{"compound": "ZnIr3", "space_group": "I4/mmm", "method": "r2SCAN", "basal-plane ρe-ph at 300 K [micro-ohm cm]": 7.914, "phonon resistivity ρph parallel to c at T = 300 K [micro-ohm cm]": 14.76, "electron-phonon coupling constant λ": 0.226, "electronic mean free path ℓ at 300 K [nm]": 11.90}
{"compound": "Ga2ZnZr", "space_group": "P4/mmm", "method": "r2SCAN", "volumetric mass density [g/cm3]": 7.439, "nearest-neighbor distance averaged over all atoms [Å]": 2.849, "unit cell dimension a [Å]": 4.070, "unit cell dimension c [Å]": 3.989, "average distance from the Ga site to its 12 nearest neighbors [Å]": 2.859}